With DFT-r2SCAN, we obtain for Ba2AuBi [#225] a density of 7.776 g/cm³, a mean distance to the nearest neighbour of 3.614 Å, a lattice constant a of 8.346 Å and a mean distance from the Bi site to its 8 nearest neighbours of 3.614 Å.
Calculations on CdZnAl4O8 [#160] with DFT-r2SCAN (remark: without LO-TO splitting) yield a highest zone-center phonon of 847 cm⁻¹.
With r²SCAN+SOC, we obtain for CsTlCuAgBr3Cl [#1] a hole mass (harmonic mean over directions) of 1.695 m_e and an energy of mixing from CsTlCu2Br3Cl and CsTlAg2Br3Cl in the P1 structure of -5.636 meV/atom.
With DFT-PBEsol, we obtain for MgScZr2 [#25] a formation energy of 0.02 eV per atom.
Calculations on MoRh2Al [#123] with PET-OMAD-S (machine-learned potential) yield a shear modulus (Hill average) of 127.0 GPa, a Young's modulus (Hill average) of 322.2 GPa, an elastic constant C11 of 417.0 GPa, an elastic constant C12 of 109.7 GPa, an elastic constant C13 of 175.7 GPa and an elastic constant C33 of 328.0 GPa.
Calculations on HfThCl8 [#119] (+1.5% biaxial strain in the (110) plane) with r²SCAN+D3(BJ)-ATM yield a static dielectric constant of 14.4.
With DFT (LDA), we obtain for CaSnP2 [I-42d] a formation energy of -0.49 eV per atom.
Calculations on Cs3TaSe2Po2 [#42] with PET-MAD-S 1.6 (machine-learned potential) yield a formation energy of -1.09 eV per atom.
Calculations on KAgAsCl6 [C2] with r²SCAN+SOC (remark: doubtful: the average over energy may be far from the value at the Fermi level itself, and can even change the other way) yield a density of states within about 0.2 eV of the Fermi level of 0.582 states/eV per atom.
With DFT-PBEsol, we obtain for LaCu3 [#166] (on the lattice of SrCu3) a density of states within about 0.2 eV of the Fermi level of 0.693 states/eV per atom, a mean Fermi velocity of 4.184 10⁵ m/s, a Drude plasma energy (mean over directions) of 4.535 eV, a Drude plasma energy (in the basal plane) of 4.972 eV, a Drude plasma energy (along c) of 3.502 eV and a resistivity times mean free path, ρλ (mean over directions) of 11.72 10⁻¹⁶ Ω m².
With SCAN, we obtain for Ti3WCo2 [#123] a density of states within about 0.4 eV of the Fermi level of 0.887 states/eV per atom.
Calculations on B2Al2N3As [Pmm2] with DFT-PBEsol yield a volume of 9.9 Å³ per atom.